First-principles data

Formula & System & Method & Remark & Result \\
\hline
step with initial state cyclo[C(CH3)(NCH3)N(CH3)Si]* and final state SiC(CH3)(NCH3)2* on Ru (10-11) & - & harmonic transition-state theory on rev-vdW-DF2 & this method missed its lab check on barriers; a pose with a barely broken bond is lower; only an estimate, as no saddle converged; further bonds break past the saddle & log10 of the forward rate coefficient in s⁻¹ at 200 °C -9.2; log10 of the forward rate coefficient in s⁻¹ at 300 °C -5.2; log10 of the forward rate coefficient in s⁻¹ at 400 °C -2.3 \\
Mo(C6H6)(CO)* dissociation into Mo(CO)* and C6H6* on O-precovered Mo(110) (8.0 O/nm²) & 1.12 nm² of surface per periodic cell & harmonic transition-state theory on rev-vdW-DF2 & this method missed its lab check on clean surfaces' barriers; the layer rearranges into a higher form than its reference, and a lower one may exist; the barrier may be too high, as the path starts above the reactants' lowest state; only an estimate, as no saddle converged & log10 of the forward rate coefficient in s⁻¹ at 200 °C -9.4; log10 of the forward rate coefficient in s⁻¹ at 300 °C -5.5; log10 of the forward rate coefficient in s⁻¹ at 400 °C -2.8; log10 kb (s⁻¹ per site, unit coverages) at 300 °C -0.8 \\